Simulation summary

At the rev-vdW-DF2//r2SCAN+rVV10 level, the etch reaction SnF4(s) + 3 Htfac(g) → SnF(tfac)3(g) + 3 HF(g) (tfac = trifluoroacetylacetonate) of bulk SnF₄ crystal in I4/mmm (remark: only r2SCAN+rVV10 has a lab check's verdict) shows a net reaction energy per atom removed of 1.36 eV. At the r2SCAN+rVV10 level, the reaction Hf* + 4 F* + 2 H(Me2amd)(g) → Hf vacancy + HfF2(Me2amd)2(g) + 2 HF(g) (Me2amd = N,N'-dimethylacetamidinate) at a top Hf atom (originally bonded to 6 F; already out on the surface, 6.3 Å from its lattice site) on F-covered monoclinic HfO₂(1̄11), 18.3 F atoms/nm² (reconstructed surface, 1.31 nm² cell) (remark: this method missed its lab check on which materials etch; the surface has many rebuilt forms, and lower ones may exist; the surface is metastable, as it has a lower form) shows a net reaction energy per atom removed of 3.24 eV.